DFT results

Within r2SCAN meta-GGA, the (110) face of Pd4AuSn (C2/m, No. 12) (3.6 Å thick) is found to have a mean nearest-neighbor separation of 2.669 Å, a z_max − z_min of the slab's atomic positions of 2.227 Å and a shortest nearest-neighbor distance of 2.663 Å. Within r2SCAN meta-GGA, the (11-20) face of Rh2Zn4GeSi (P-6m2, No. 187) (6.1 Å thick) is found to have a mean nearest-neighbor separation of 2.425 Å, a z_max − z_min of the slab's atomic positions of 4.291 Å and a shortest nearest-neighbor distance of 2.223 Å. The (001) face of TaV5W6 (Immm, No. 71) (13.0 Å thick) was studied in r2SCAN meta-GGA, where its mean nearest-neighbor separation equals 2.627 Å, its z_max − z_min of the slab's atomic positions equals 10.92 Å and its shortest nearest-neighbor distance equals 2.577 Å. The (100) surface of Cd3Zn2Te5 (I-4m2) (8.9 Å film) was studied in HSE06 hybrid DFT, where its mean nearest-neighbor separation equals 2.695 Å, its z_max − z_min of the slab's atomic positions equals 7.330 Å and its shortest nearest-neighbor distance equals 2.612 Å. The (100) face of D023 MgAg3 (4.1 Å thick) was studied in r2SCAN meta-GGA, where its mean nearest-neighbor separation equals 2.842 Å, its z_max − z_min of the slab's atomic positions equals 2.196 Å and its shortest nearest-neighbor distance equals 2.819 Å. The (100) face of Hf2NiSi2 (P4/mbm, No. 127) (9.2 Å thick) was studied in r2SCAN meta-GGA, where its mean nearest-neighbor separation equals 2.487 Å, its z_max − z_min of the slab's atomic positions equals 8.315 Å and its shortest nearest-neighbor distance equals 2.286 Å. Within r2SCAN meta-GGA, the (001) surface of WTiO4 (P21) (10.1 Å film) is found to have a mean nearest-neighbor separation of 1.911 Å, a z_max − z_min of the slab's atomic positions of 12.14 Å and a shortest nearest-neighbor distance of 1.697 Å. Within r2SCAN meta-GGA, the (110) face of TiV2Ru (F-43m, No. 216) (8.5 Å thick) is found to have a mean nearest-neighbor separation of 2.500 Å, a z_max − z_min of the slab's atomic positions of 6.516 Å and a shortest nearest-neighbor distance of 2.409 Å. Within HSE06 hybrid DFT, the (100) face of BeZn3S4 (I-42m, No. 121) (10.5 Å thick) is found to have a mean nearest-neighbor separation of 2.156 Å, a z_max − z_min of the slab's atomic positions of 10.90 Å and a shortest nearest-neighbor distance of 2.010 Å. Within HSE06+D3, a nanosheet of Sr2SeBr2 (R-3m, No. 166) (1-layer) is found to have a mean nearest-neighbor separation of 3.062 Å, a thickness between the outermost atoms of 6.788 Å and a unit cell dimension a of 4.481 Å. The (001) face of TiCu4 (Pnma, No. 62) (19.2 Å thick) was studied in r2SCAN meta-GGA, where its mean nearest-neighbor separation equals 2.507 Å, its z_max − z_min of the slab's atomic positions equals 17.88 Å and its shortest nearest-neighbor distance equals 2.444 Å. Within r2SCAN meta-GGA, the (101) face of Nb2Rh (I4/mcm, No. 140) (10.0 Å thick) is found to have a mean nearest-neighbor separation of 2.604 Å, a z_max − z_min of the slab's atomic positions of 8.315 Å and a shortest nearest-neighbor distance of 2.524 Å.